Computed values

At the HSE06 hybrid DFT level, a chlorine dopant on a nitrogen site (site 2 of 2) in rhombohedral Al₈C₃N₄ in R3̄m (1/12 substitution) shows a substitutional energy of 5.30 eV.
At the r2SCAN meta-GGA level, the tetragonal CaRhPtGa₂ (100) surface in P4/nmm (4.2 Å thick layer) (remark: doubtful) shows a mean density of states in a window of roughly ±0.2 eV centred on EF of 0.573 states/eV per atom.